DFT results

* Zn(C2H5)_ads + MoOF4_ads → Zn(C2H5)F_ads + MoOF3_ads over Mo(110): optB88-vdW//rev-vdW-DF2 (remark: the same calculation in rev-vdW-DF2 missed its lab check; only an estimate, as no saddle converged) ETS − EIS, with the reactants adsorbed separately as the initial state 0.97 eV